Q: What does SevenNet-l3i5 (machine-learned potential) give for the (100) surface of Mg2LaPt2 [I4/mmm] (6.1 Å film)?
A: The surface energy γ is 0.89 J/m².

Q: What does PBEsol give for the (010) surface of Al2B2N3As [Cm] (5.3 Å film)?
A: The surface energy γ is 1.27 J/m².

Task: estimate the HISS result for the (001) surface of AgInSn3 [C2/m] (5.8 Å film) (remark: doubtful: it includes the strain energy of another functional's geometry).
Answer: surface energy γ 0.37 J/m²

Task: estimate the r2SCAN result for a (11-20)-oriented surface of rhombohedral Co2Ru5 [R-3m] (film thickness 5.3 Å) (remark: doubtful: it includes the strain energy of another functional's geometry).
Answer: surface energy γ 2.74 J/m²

Task: estimate the HSE06 result for the (0001) surface of VRu3 [P63/mmc] (6.3 Å film) (remark: doubtful: it includes the strain energy of another functional's geometry).
Answer: surface energy γ 2.50 J/m²

Task: estimate the HSE06 result for a (110)-oriented surface of tetragonal PdMoV2 [P4/mmm] (film thickness 6.5 Å) (remark: doubtful: it includes the strain energy of another functional's geometry).
Answer: surface energy γ 2.29 J/m²

Q: What does PBEsol give for a (100)-oriented surface of tetragonal Ta2ZrSi2 [P4/mbm] (film thickness 10.3 Å)?
A: The surface energy γ is 2.77 J/m².

Task: estimate the PET-OMat-S (machine-learned potential) result for a (100)-oriented surface of tetragonal AgPdSrAs2 [P4/nmm] (film thickness 4.4 Å).
Answer: surface energy γ 0.61 J/m²

Task: estimate the PBEsol result for a (110)-oriented surface of tetragonal ordered CoGa0.2Al0.8 [P4/mmm] (film thickness 8.0 Å).
Answer: surface energy γ 2.30 J/m²

Q: What does r2SCAN+D3(BJ) give for a (110)-oriented surface of tetragonal AgAuZr4 [P4/mmm] (film thickness 9.2 Å)?
A: The surface energy γ is 2.14 J/m².

Task: estimate the r2SCAN+rVV10 result for a (11-20)-oriented surface of trigonal Cd3S2Te [P3m1] (film thickness 6.4 Å).
Answer: surface energy γ 0.46 J/m²

Task: estimate the LDA result for the (100) surface of UBi2 [P4/nmm] (11.0 Å film) (remark: not the ground state; doubtful: it includes the strain energy of another functional's geometry).
Answer: surface energy γ 1.06 J/m²

Q: What does GAM give for a (11-20)-oriented surface of rhombohedral CrLaAs2 [R-3m] (film thickness 8.0 Å) (remark: doubtful: it includes the strain energy of another functional's geometry)?
A: The surface energy γ is 0.68 J/m².

Task: estimate the LDA result for a (010)-oriented surface of monoclinic Ga2SeTe2 [Cc] (film thickness 10.5 Å) (remark: doubtful: it includes the strain energy of another functional's geometry).
Answer: surface energy γ 0.48 J/m²

Task: estimate the r2SCAN result for the (11-20) surface of LaAuGe [P-6m2] (6.6 Å film).
Answer: surface energy γ 1.17 J/m²

Q: What does PET-MAD-S 1.6 (machine-learned potential) give for a (110)-oriented surface of tetragonal GaBa5 [P4/mmm] (film thickness 11.7 Å)?
A: The surface energy γ is 0.33 J/m².

Task: estimate the r2SCAN+rVV10 result for a (11-20)-oriented surface of rhombohedral LaBaNO [R3m] (film thickness 9.4 Å).
Answer: surface energy γ 1.17 J/m²

Task: estimate the LDA result for the (010) surface of Si2CGe [C2/m] (3.5 Å film) (remark: doubtful: it includes the strain energy of another functional's geometry).
Answer: surface energy γ 0.84 J/m²

Task: estimate the LDA result for a (10-10)-oriented surface of trigonal Pd3Mg2Sb [P-3m1] (film thickness 7.8 Å) (remark: doubtful: it includes the strain energy of another functional's geometry).
Answer: surface energy γ 1.38 J/m²

Task: estimate the r2SCAN+D4 result for a (110)-oriented surface of tetragonal ZnCu4La5 [P4/mmm] (film thickness 10.2 Å) (remark: doubtful: it includes the strain energy of another functional's geometry).
Answer: surface energy γ 0.90 J/m²

Q: What does r2SCAN give for a (11-20)-oriented surface of rhombohedral In5N4P [R3m] (film thickness 5.4 Å)?
A: The surface energy γ is 1.12 J/m².

Q: What does rev-vdW-DF2 give for a (110)-oriented surface of tetragonal SrHN [I4mm] (film thickness 13.2 Å) (remark: doubtful: it includes the strain energy of another functional's geometry)?
A: The surface energy γ is 0.34 J/m².

Task: estimate the r2SCAN result for a (11-20)-oriented surface of trigonal ZrHfCSb [P-3m1] (film thickness 6.8 Å).
Answer: surface energy γ 1.74 J/m²

Q: What does PET-OMat-S (machine-learned potential) give for the (010) surface of orthorhombic MnNiGe [Pnma] (3.6 Å film)?
A: The surface energy γ is 1.53 J/m².

Task: estimate the WC result for a (110)-oriented surface of cubic AgAuMg2 [Fm-3m] (film thickness 6.9 Å) (remark: doubtful: it includes the strain energy of another functional's geometry).
Answer: surface energy γ 0.96 J/m²

Task: estimate the PBEsol+SOC result for a (110)-oriented surface of tetragonal Al4Co3Mn [P4/mmm] (film thickness 4.0 Å).
Answer: surface energy γ 2.38 J/m²

Q: What does PBEsol give for a (100)-oriented surface of orthorhombic ordered InP0.25As0.75 [Pmn2_1] (film thickness 4.3 Å)?
A: The surface energy γ is 0.49 J/m².

Q: What does HSE06 give for a (110)-oriented surface of monoclinic Al4CuCo3 [P2/m] (film thickness 6.9 Å) (remark: doubtful: it includes the strain energy of another functional's geometry)?
A: The surface energy γ is 2.00 J/m².

Q: What does r2SCAN give for a (010)-oriented surface of monoclinic GaCo4Y4 [C2/m] (film thickness 8.0 Å)?
A: The surface energy γ is 1.39 J/m².

Task: estimate the HSE06 result for a (100)-oriented surface of orthorhombic In6Mg2Sr [Immm] (film thickness 4.4 Å) (remark: doubtful: it includes the strain energy of another functional's geometry).
Answer: surface energy γ 0.57 J/m²

Task: estimate the r2SCAN+D3(BJ)-ATM result for a (001)-oriented surface of monoclinic Pd2Pt8Rh [C2/m] (film thickness 17.8 Å).
Answer: surface energy γ 2.26 J/m²

Q: What does r2SCAN give for a (11-20)-oriented surface of trigonal TiSi2C3 [P3m1] (film thickness 7.8 Å)?
A: The surface energy γ is 2.38 J/m².